First-principles data

compound & space group & case & method & result \\
\hline
ZrRhGa & #62 & (210) facet & PET-MAD & adsorption energy of intact N$_{2}$ from a machine-learned potential, with geometries optimized by the same potential -0.89 eV \\
Ni$_{3}$OsIr$_{2}$Pt$_{2}$ & #123 & (104) facet & PET-MAD & adsorption energy of intact N$_{2}$ from a machine-learned potential, with geometries optimized by the same potential -0.52 eV \\
Hf$_{3}$Mo$_{2}$C$_{4}$ & #12 & (31$\bar{2}$) facet & PET-MAD & adsorption energy of intact N$_{2}$ from a machine-learned potential, with geometries optimized by the same potential -0.91 eV \\
YAgPb & #189 & (11$\bar{2}$1) facet & PET-MAD & adsorption energy of intact N$_{2}$ from a machine-learned potential, with geometries optimized by the same potential -0.47 eV \\
(001) Mn2YSi2 surface & I4/mmm, tetragonal & - & PET-MAD & adsorption energy of intact N$_{2}$ from a machine-learned potential, with geometries optimized by the same potential -0.86 eV \\
Zr$_{2}$BeAs$_{2}$ & #187 & (10$\bar{1}$1) facet & PET-MAD & adsorption energy of intact N$_{2}$ from a machine-learned potential, with geometries optimized by the same potential -2.17 eV; N$_{2}$ dissociation final-state energy E$_{FS}$ (adjacent fragments, ML potential energies and geometries) -3.11 eV \\
LaRu$_{2}$SiN & #63 & (112) facet & PET-MAD & adsorption energy of intact N$_{2}$ from a machine-learned potential, with geometries optimized by the same potential -0.98 eV \\
LaPdIn & #189 & (11$\bar{2}$1) facet & PET-MAD & adsorption energy of intact N$_{2}$ from a machine-learned potential, with geometries optimized by the same potential -0.54 eV \\